Q: What does r2SCAN+rVV10 give for H2 adsorbed on Cu2O(100) with 5.6 bridging OH per nm² (a model of copper's native oxide), carrying the product of O-H* + CoCp2 → O-Co(C5H5)* + CpH (1.43 nm² cell) (remark: a bond of the adsorbed molecule is much longer than in the gas; the precursor's own reaction is doubtful)?
A: The dipole moment change per cell upon adsorption (positive end outward = positive) is 0.27 e Å, the shift in the adsorption energy due to zero-point vibrations is 0.15 eV and the molar entropy of adsorption (harmonic) at 250 °C and 1 bar is -131 J/(mol K).

Q: What does r2SCAN+rVV10 give for the reaction Ru(tmm)(CO)3 → C7H5O3Ru* + H* (by C-H scission; Ru(tmm)(CO)3 = tricarbonyl(trimethylenemethane)ruthenium) at a full inhibitor layer of aniline (bound by aniline → C6H6N* + ½ H2; 2.7 per nm²) on bare tungsten(110) (supercell area of 1.48 nm²) (remark: an unconfirmed saddle)?
A: The qB(reacting C, TS) from Bader charge analysis is -0.64 e and the qB(reacting H, TS) from Bader charge analysis is -0.11 e.

Task: estimate the optB88-vdW//r2SCAN+rVV10 result for the reaction Hf(NMe2)4 → HfC8H24N4(H)* (in which the surface's O-H bond parts, with what it took from the surface in brackets; Hf(NMe2)4 = tetrakis(dimethylamido)hafnium) at a full inhibitor layer of butanoic acid (bound by nPrCOOH + OH* → C4H7O2* + H2O; 5.0 per nm²) on amorphous HfO2 with 6.7 OH per nm² (1.19 nm² cell) (remark: not checked against measurements; a higher saddle may lie on the way; a surface atom is drawn up, over an unknown barrier; an unconfirmed saddle; one patch of a glass that a learned potential made).
Answer: transition-state level, with the zero of energy at the separated reactants 2.19 eV and reaction barrier from the adsorbed state 3.16 eV

Q: What does transition-state theory on rev-vdW-DF2//r2SCAN+rVV10 give for the reaction HfCp2Me2 → C12H15Hf* + H* (by C-H scission; HfCp2Me2 = bis(cyclopentadienyl)dimethylhafnium) at a full inhibitor layer of bis(dimethylamino)dimethylsilane (bound by SiMe2(NMe2)2 → SiC6H17N2* + ½ H2; 1.9 per nm²), less one molecule per cell, on bare Ru(0001) (1.57 nm² cell, gas at 10 Pa) (remark: not checked against measurements; assumes that the H is carried off; with estimated vibrations)?
A: The log10 of net reaction events per site per second at 150 °C, disregarding competing reactions is 4.1, the log10 of net reaction events per site per second at 250 °C, disregarding competing reactions is 4.1 and the log10 of net reaction events per site per second at 350 °C, disregarding competing reactions is 3.8.

Q: What does HSE06-D3(BJ)//r2SCAN+rVV10 give for the reaction O-H* + HfCp(NMe2)3 → O-Hf(NMe2)3* + CpH (with further changes of bonds; HfCp(NMe2)3 = (cyclopentadienyl)tris(dimethylamido)hafnium) on hydroxylated rutile SnO2(110), with 4.7 terminal OH and 4.7 bridging OH per nm² (supercell area of 1.29 nm²) (remark: r2SCAN+rVV10 missed its lab check on barriers; a higher saddle may lie on the way; a lower path may exist; sensitive to the slab's thickness)?
A: The transition-state level, with the zero of energy at the separated reactants is 0.03 eV.

Task: estimate the r2SCAN+rVV10 result for the reaction Hf(NMe2)4 → Hf(NMe2)3* + NMe2* (Hf(NMe2)4 = tetrakis(dimethylamido)hafnium) at a full inhibitor layer of butanethiol (bound by BuSH → C4H9S* + ½ H2; 6.5 per nm²), less one molecule per cell, on NiAl(110) (clean surface) (supercell area of 0.92 nm²) (remark: not checked against measurements; a lower path may exist; a surface atom is drawn up, over an unknown barrier; an inhibitor lifts off the surface, over an unknown barrier; an unconfirmed saddle; includes a rearrangement of the surface; the inhibitors move aside, over an unknown barrier; the reference layer relaxed to a lower form).
Answer: transition-state level, with the zero of energy at the separated reactants 1.82 eV, reaction barrier from the adsorbed state 2.67 eV and inhibitor-induced shift in transition-state energy (inhibited minus uninhibited surface, each at its best site) 3.57 eV

Task: estimate the transition-state theory on r2SCAN+rVV10 result for the reaction C2H2N3* + H2 → triazole + H* at a full inhibitor layer of 1,2,4-triazole (bound by triazole → C2H2N3* + ½ H2; 5.6 per nm²) on bare TiN(100) (1.78 nm² cell, gas at 10 Pa) (remark: this method missed its lab check on layers' densities and losses; a higher saddle may lie on the way; the loss may only thin the layer; the top comes before the co-reactant splits).
Answer: log10 of net reaction events per site per second at 150 °C, disregarding competing reactions -16.3, log10 of net reaction events per site per second at 250 °C, disregarding competing reactions -11.7, log10 of net reaction events per site per second at 350 °C, disregarding competing reactions -8.5 and log10 of net reaction events per site per second at 450 °C, disregarding competing reactions -6.3

Task: estimate the transition-state theory on r2SCAN+rVV10 result for the reaction HfCl4 → HfCl3* + Cl* at a full inhibitor layer of phenol (bound by phenol → C6H5O* + ½ H2; 4.7 per nm²), less one molecule per cell, on bare Cu(111) (1.48 nm² cell, gas at 10 Pa) (remark: not checked against measurements; from a constrained structure, not a true saddle; the inhibitors move aside, over an unknown barrier; with estimated vibrations).
Answer: base-10 logarithm of the Arrhenius A factor for reaction from the adsorbed precursor state in s⁻¹ at 250 °C 13.1 and log10(k/s⁻¹) from the adsorbed state at 250 °C 8.0

Task: estimate the transition-state theory on HSE06-D3(BJ)//r2SCAN+rVV10 result for MoCl5 adsorbed on a full inhibitor layer of trimethoxy(propyl)silane (bound by Si(nPr)(OMe)3 + H* → SiC5H13O2* + CH4O; 2.0 per nm²) on amorphous WO3 slab with a surface OH density of 4.1 per nm², modeling the native oxide on tungsten (10 Pa gas pressure, 1.46 nm² cell) (remark: not checked against measurements; one patch of a glass that a learned potential made; with estimated vibrations).
Answer: lg θeq for molecular adsorption at 400 °C, with no reactions considered -8.5

Q: What does transition-state theory on r2SCAN+rVV10 give for the reaction Ru(EtCp)* + H2 → RuH* + EtCpH on amorphous Al2O3 carrying chemisorbed O-Ru(EtCp)* (from Ru(EtCp)(NC4H4) + O-H*, pyrrole eliminated), 7.2 OH per nm² (10 Pa gas pressure, 1.11 nm² cell) (remark: not checked against measurements; from a constrained structure, not a true saddle; one patch of a glass that a learned potential made; the precursor's own reaction is doubtful; the reference surface relaxed to a lower form; the slab has a lower form; with estimated vibrations)?
A: The log10 of net reaction events per site per second at 150 °C, disregarding competing reactions is -37.0, the log10 of net reaction events per site per second at 250 °C, disregarding competing reactions is -28.4, the log10 of net reaction events per site per second at 350 °C, disregarding competing reactions is -22.7 and the log10 of net reaction events per site per second at 450 °C, disregarding competing reactions is -18.5.

Q: What does transition-state theory on HSE06-D3(BJ)//r2SCAN+rVV10 give for the reaction Hf(NMe2)4 → Hf(NMe2)3* + NMe2* (Hf(NMe2)4 = tetrakis(dimethylamido)hafnium) at a full inhibitor layer of aniline (bound by aniline + OH* → C6H6N* + H2O; 4.9 per nm²), less one molecule per cell, on hydroxylated w-ZnO(0001) with 5.6 bridging OH nm⁻² (10 Pa gas pressure, 1.44 nm² cell) (remark: not checked against measurements; from a constrained structure, not a true saddle; the polar slab has an unscreened field; with estimated vibrations)?
A: The log10(k/s⁻¹) from the adsorbed state at 250 °C is -32.2.

Task: estimate the r2SCAN+rVV10 result for the reaction [C2H3O2]* + Ru(acac)2(CO)2 → [C2H3O2]Ru(acac)2(CO)* + CO (Ru(acac)2(CO)2 = bis(acetylacetonato)dicarbonylruthenium) at a full inhibitor layer of acetic acid (bound by AcOH + OH* → C2H3O2* + H2O; 0.7 per nm²) on methylated amorphous SiO2 with 2.8 Si-CH3/nm² and 1.4 OH/nm² (model of SiOCH) (supercell area of 1.45 nm²) (remark: not checked against measurements; one patch of a glass that a learned potential made; the slab may have a lower form).
Answer: transition-state level, with the zero of energy at the separated reactants 1.96 eV, reaction energy to the adsorbed products, relative to the separated reactants 0.83 eV and ΔE, separated reactants → separated products 1.04 eV

Q: What does r2SCAN+rVV10 give for the reaction C4H7O* + H2O → butanal + OH* at a full inhibitor layer of butanal (bound by butanal → C4H7O* + ½ H2; 5.4 per nm²) on bare platinum(111) (supercell area of 1.67 nm²) (remark: this method missed its lab check on layers' densities and losses; other bonds change too)?
A: The ΔE, separated reactants → separated products is 1.83 eV and the desorption energy of the gaseous by-product is 0.98 eV.

Q: What does optB88-vdW//r2SCAN+rVV10 give for the reaction Ge-H* + MoF6 → Ge-F* + MoHF5 on Ge(100)-(2×1) with H-Ge-Ge-H surface dimers (one H per dimer atom) (supercell area of 1.28 nm²) (remark: not checked against measurements)?
A: The reaction energy to the adsorbed products, relative to the separated reactants is 0.09 eV, the ΔE, separated reactants → separated products is 0.90 eV and the desorption energy of the gaseous by-product is 0.81 eV.

Q: What does r2SCAN+rVV10 give for the reaction Ru(tmm)(CO)3 → C7H5O3Ru* + H* (by C-H scission; Ru(tmm)(CO)3 = tricarbonyl(trimethylenemethane)ruthenium) at a full inhibitor layer of aniline (bound by aniline → C6H6N* + ½ H2; 3.4 per nm²), less one molecule per cell, on bare WC(0001), ending in W (0.88 nm² cell) (remark: the layer has a lower form)?
A: The reacting C···H separation at the transition state is 1.60 Å, the reacting H···W separation at the transition state is 1.78 Å and the reacting C···W separation at the transition state is 2.50 Å.

Task: estimate the transition-state theory on ωB97M-V//r2SCAN+rVV10 result for the reaction Co(C5H5)* + H2 → CoH* + CpH on amorphous Si3N4 with 4.3 NH2 and 4.3 NH per nm², carrying the product of N-H* + CoCp2 → N-Co(C5H5)* + CpH (1.16 nm² cell, gas at 10 Pa) (remark: not checked against measurements; a bond of the adsorbed molecule is much longer than in the gas; includes a rearrangement of the surface; its edge-sharing tetrahedra may be unusually reactive; one patch of a glass that a learned potential made; the precursor's own reaction is doubtful; the reference surface relaxed to a lower form; the slab has a lower form).
Answer: Arrhenius activation energy referenced to the adsorbed state at 250 °C 0.93 eV and log10(k/s⁻¹) from the adsorbed state at 250 °C 4.3

Task: estimate the HSE06-D3(BJ)//r2SCAN+rVV10 result for the reaction Ru(EtCp)2 → Ru(EtCp)* + EtCp* (with further changes of bonds, opening one of the surface's Si-Ge bonds; Ru(EtCp)2 = bis(ethylcyclopentadienyl)ruthenium) on Si0.5Ge0.5(100) surface in which each Si–Ge dimer has OH on Si and H on Ge, with the OH alternating between the two sides of the row (supercell area of 1.22 nm²) (remark: r2SCAN+rVV10 missed its lab check on barriers; a higher saddle may lie on the way; one random arrangement of the alloy).
Answer: reaction barrier from the adsorbed state 3.57 eV and transition-state level, with the zero of energy at the separated reactants 2.50 eV

Q: What does transition-state theory on optB88-vdW//r2SCAN+rVV10 give for the reaction Ru(PhEt)(Et-chd) → Ru(PhEt)* + Et-chd (Ru(PhEt)(Et-chd) = (1-ethyl-1,4-cyclohexadiene)(ethylbenzene)ruthenium) on (0001)-oriented 4H-SiC whose topmost Si atoms each carry one chemisorbed H (10 Pa gas pressure, 0.98 nm² cell) (remark: r2SCAN+rVV10 missed its lab check on sticking probabilities; a lower path may exist; a structure isn't fully relaxed; crowded by its periodic images; on the hexagonally stacked one of this polytype's two terraces; the saddle may be that of another motion)?
A: The log10 of net reaction events per site per second at 150 °C, disregarding competing reactions is -9.5, the log10 of net reaction events per site per second at 250 °C, disregarding competing reactions is -7.8, the log10 of net reaction events per site per second at 350 °C, disregarding competing reactions is -6.5 and the log10 of net reaction events per site per second at 450 °C, disregarding competing reactions is -5.6.

Task: estimate the transition-state theory on ωB97M-V//r2SCAN+rVV10 result for the reaction Si-H* + Ru(tmm)(CO)3 → Si-Ru(CO)3(tmm·H)* (Ru(tmm)(CO)3 = tricarbonyl(trimethylenemethane)ruthenium) on Si(110), with one H on each top Si atom (1.25 nm² cell, gas at 10 Pa) (remark: r2SCAN+rVV10 missed its lab check on sticking probabilities; from a constrained structure, not a true saddle; the product can fall back, so it assumes a further step that takes 1 s; with estimated vibrations).
Answer: log10 of net reaction events per site per second at 150 °C, disregarding competing reactions -19.3, log10 of net reaction events per site per second at 250 °C, disregarding competing reactions -15.6, log10 of net reaction events per site per second at 350 °C, disregarding competing reactions -14.3 and log10 of net reaction events per site per second at 450 °C, disregarding competing reactions -14.0

Task: estimate the HSE06-D3(BJ)//r2SCAN+rVV10 result for the reaction O-H* + Ru(EtCp)2 → O-Ru(EtCp)* + EtCpH (Ru(EtCp)2 = bis(ethylcyclopentadienyl)ruthenium) at a full inhibitor layer of ethanol (bound by EtOH + OH* → C2H5O* + H2O; 3.4 per nm²) on a-MoO3 with 4.1 OH/nm² (Mo native oxide model) (supercell area of 1.46 nm²) (remark: not checked against measurements; its electronic state is in doubt; one patch of a glass that a learned potential made).
Answer: reaction energy to the adsorbed products, relative to the separated reactants -0.27 eV and ΔE, separated reactants → separated products 0.93 eV

Task: estimate the transition-state theory on rev-vdW-DF2//r2SCAN+rVV10 result for the reaction Hf(NMe2)4 → C8H23HfN4* + H* (by C-H scission, on the surface's metal atoms; Hf(NMe2)4 = tetrakis(dimethylamido)hafnium) on clean c-TaN(100), distorted (10 Pa gas pressure, 1.54 nm² cell) (remark: this method missed its lab check on sticking probabilities; a structure isn't fully relaxed; includes a rearrangement of the surface; its electronic state is in doubt; the ideal slab's distortion is peculiar to this cell).
Answer: Arrhenius activation energy referenced to the adsorbed state at 250 °C 0.46 eV and log10(k/s⁻¹) from the adsorbed state at 250 °C 6.9

Q: What does transition-state theory on rev-vdW-DF2//r2SCAN+rVV10 give for the reaction Mo(CO)6 → Mo(CO)5* + CO* at a full inhibitor layer of octylphosphonic acid (bound by OctPO3H2 → PC8H18O3* + ½ H2; 5.9 per nm²), less one molecule per cell, on bare molybdenum(110) (10 Pa gas pressure, 1.54 nm² cell) (remark: not checked against measurements; from a constrained structure, not a true saddle; other bonds change too; the final products' energy is unknown; the inhibitors move aside, over an unknown barrier; the reference layer relaxed to a lower form; the top may be a constrained point on the way into the layer; with estimated vibrations)?
A: The log10 of net reaction events per site per second at 150 °C, disregarding competing reactions is -51.4, the log10 of net reaction events per site per second at 250 °C, disregarding competing reactions is -42.3 and the log10 of net reaction events per site per second at 350 °C, disregarding competing reactions is -36.1.

Q: What does RPBE//r2SCAN+rVV10 give for the reaction Ru(C6H6)(chd) → Ru(C6H6)* + chd* (Ru(C6H6)(chd) = (benzene)(1,3-cyclohexadiene)ruthenium) on clean C54-TiSi2(001) (supercell area of 1.57 nm²) (remark: r2SCAN+rVV10 missed its lab check on barriers; from a constrained structure, not a true saddle; the adsorbed molecule has a nearly broken bond; the slab has a lower form)?
A: The reaction barrier from the adsorbed state is 0.37 eV.

Q: What does transition-state theory on rev-vdW-DF2//r2SCAN+rVV10 give for the reaction Ru(EtCp)2 → Ru(EtCp)* + EtCp* (Ru(EtCp)2 = bis(ethylcyclopentadienyl)ruthenium) on bare NiSi(010), in the setting Pnma, whose b is the shortest axis (1.13 nm² cell, gas at 10 Pa) (remark: this method missed its lab check on sticking probabilities; a higher saddle may lie on the way; crowded by its periodic images; the adsorbed molecule has a nearly broken bond; the slab has a lower form)?
A: The Arrhenius activation energy referenced to the adsorbed state at 250 °C is 0.46 eV and the log10(k/s⁻¹) from the adsorbed state at 250 °C is 8.9.